First-principles data

r2SCAN+rVV10 gives orthorhombic C$_4$H$_7$ClN$_2$Na$_2$O$_4$S (No. 74) an elastic stiffness C11 of 32.8 GPa, an elastic stiffness C12 of 8.6 GPa, an elastic stiffness C13 of 14.1 GPa, an elastic stiffness C22 of 75.6 GPa, an elastic stiffness C23 of 25.8 GPa and an elastic stiffness C33 of 61.6 GPa.